DFT results

We ran r²SCAN on As on Ge's site next to Sb on Ge's site in rutile GeO2 in P42/mnm (in its lowest form at each charge) (remark: the pair may not be bound; not checked against measurements) and found that its defect relaxation volume in charge state +2 at E_F = E_VBM is 6.9 Å³, its ΔV_rel (q = +2, E_F = E_C) is 23.4 Å³, its formation energy shift per percent of tensile biaxial (001) strain, q = +2, at E_F = E_V is -123 meV/% and its dE_f/dε (uniaxial stress ∥ [100], tensile ε > 0, q = +2, E_F = E_VBM) is -33 meV/%.